DFT results

[PBEsol ΔSCF on r2SCAN+rVV10 geometries] bare Si(100) p(2×2) surface with tilted dimers, C atom (in CH3; bonded to 3 H, and to Si of the surface) of reacted AlMe2Cl (split into CH3AlCl (on Si) and CH3 (on Si)), surface coverage 0.85 nm⁻² (remark: its lab check passed, but had no case like this; other products may be lower): C 1s XPS peak position on a binding-energy scale zeroed at the adsorbate-free surface's vacuum level and calibrated with one measured line = 288.71 eV
[r2SCAN ΔSCF on r2SCAN+rVV10 geometries] β-Si3N4(0001) with 6.0 NH2 and 6.0 NH per nm², C atom (in CH5AlN; bonded to 3 H and Al) of the adsorbed product of the step N-AlMe2* + NH3 → N-AlMe(NH2)* + CH4 (earlier: AlMe3 monomer binds at N-H and loses Me as CH4), coverage 0.67 per nm² (remark: its lab check passed, but had no case like this; the product may have lower forms): C 1s XPS peak position on a binding-energy scale zeroed at the adsorbate-free surface's vacuum level and calibrated with one measured line = 287.39 eV